| Crystal | Method | Remark | Result |
|---|---|---|---|
| single adatom of Pd at a step of type A (square microfacet) on Re(0001) | RPBE | the same calculation in r2SCAN+rVV10 missed its lab check on barriers | Ed on the upper terrace (hop mechanism) 0.306 eV; step-edge diffusion barrier (hopping along the step's foot) 0.709 eV; Ea for step descent by hopping (initial state at the upper step edge) 0.427 eV; step-edge (Ehrlich–Schwoebel) barrier for interlayer hopping, descent saddle minus terrace saddle 0.090 eV; Ea for step descent by exchange (initial state at the upper step edge) 0.920 eV; Ehrlich–Schwoebel barrier for exchange (step-descent saddle energy minus terrace saddle energy) 0.583 eV |
| a single Cr adatom at a B step (with a triangular microfacet) of Au(111) | r²SCAN+rVV10 | this method missed its lab check on barriers | Ed on the upper terrace (hop mechanism) 0.048 eV; step-edge diffusion barrier (hopping along the step's foot) 0.308 eV; Ea for step descent by hopping (initial state at the upper step edge) 0.379 eV; step-edge (Ehrlich–Schwoebel) barrier for interlayer hopping, descent saddle minus terrace saddle 0.329 eV; Ea for step descent by exchange (initial state at the upper step edge) 0.119 eV; Ehrlich–Schwoebel barrier for exchange (step-descent saddle energy minus terrace saddle energy) 0.069 eV |
| isolated Fe adatom at the B-type step (triangular microfacet) on Cu(111) | DFT (PBEsol) | the same calculation in r2SCAN+rVV10 missed its lab check on barriers | Ed on the upper terrace (hop mechanism) 0.041 eV; step-edge diffusion barrier (hopping along the step's foot) 0.406 eV; Ea for step descent by hopping (initial state at the upper step edge) 0.720 eV; step-edge (Ehrlich–Schwoebel) barrier for interlayer hopping, descent saddle minus terrace saddle 0.678 eV; Ea for step descent by exchange (initial state at the upper step edge) 0.091 eV; Ehrlich–Schwoebel barrier for exchange (step-descent saddle energy minus terrace saddle energy) 0.049 eV |
| a single Rh adatom at a close-packed step of V(110) | r²SCAN+rVV10 | this method missed its lab check on barriers; the adatom is metastable, as it's lower once it enters or rearranges the surface; the program warned about an electronic state | Ed on the upper terrace (hop mechanism) 0.392 eV; step-edge (Ehrlich–Schwoebel) barrier for interlayer hopping, descent saddle minus terrace saddle 1.483 eV; Ehrlich–Schwoebel barrier for exchange (step-descent saddle energy minus terrace saddle energy) 0.223 eV |
| isolated Ag adatom at the B-type step (triangular microfacet) on Mg(0001) | DFT (PBEsol) | the same calculation in r2SCAN+rVV10 missed its lab check on barriers; the adatom is metastable, as it's lower once it enters or rearranges the surface | Ed on the upper terrace (hop mechanism) 0.025 eV; step-edge diffusion barrier (hopping along the step's foot) 0.264 eV; Ea for step descent by hopping (initial state at the upper step edge) 0.301 eV; step-edge (Ehrlich–Schwoebel) barrier for interlayer hopping, descent saddle minus terrace saddle 0.187 eV; Ea for step descent by exchange (initial state at the upper step edge) 0.005 eV; Ehrlich–Schwoebel barrier for exchange (step-descent saddle energy minus terrace saddle energy) -0.110 eV |
| a single Ta adatom at a B step (with a triangular microfacet) of Ru(0001) | DFT (PBEsol) | the same calculation in r2SCAN+rVV10 missed its lab check on barriers | Ed on the upper terrace (hop mechanism) 0.515 eV; step-edge diffusion barrier (hopping along the step's foot) 0.684 eV; Ea for step descent by hopping (initial state at the upper step edge) 0.752 eV; step-edge (Ehrlich–Schwoebel) barrier for interlayer hopping, descent saddle minus terrace saddle 0.436 eV; Ea for step descent by exchange (initial state at the upper step edge) 0.571 eV; Ehrlich–Schwoebel barrier for exchange (step-descent saddle energy minus terrace saddle energy) 0.254 eV |
| single Mo adatom at a B step (with a triangular microfacet) of fcc Co(111) | r²SCAN+rVV10 | this method missed its lab check on barriers; the adatom is metastable, as it's lower once it enters or rearranges the surface; functionals disagree on its spin | Ed on the upper terrace (hop mechanism) 0.221 eV; step-edge diffusion barrier (hopping along the step's foot) 0.124 eV; Ea for step descent by hopping (initial state at the upper step edge) 0.621 eV; step-edge (Ehrlich–Schwoebel) barrier for interlayer hopping, descent saddle minus terrace saddle 0.613 eV; Ea for step descent by exchange (initial state at the upper step edge) 0.131 eV; Ehrlich–Schwoebel barrier for exchange (step-descent saddle energy minus terrace saddle energy) 0.123 eV |
| stepped Nb(110) surface with a single Rh adatom at a close-packed step | RPBE | the same calculation in r2SCAN+rVV10 missed its lab check on barriers; the slab's magnetism may be an artefact | Ed on the upper terrace (hop mechanism) 0.437 eV; step-edge diffusion barrier (hopping along the step's foot) 0.447 eV; Ea for step descent by hopping (initial state at the upper step edge) 1.212 eV; step-edge (Ehrlich–Schwoebel) barrier for interlayer hopping, descent saddle minus terrace saddle 0.846 eV; Ea for step descent by exchange (initial state at the upper step edge) 0.656 eV; Ehrlich–Schwoebel barrier for exchange (step-descent saddle energy minus terrace saddle energy) 0.290 eV |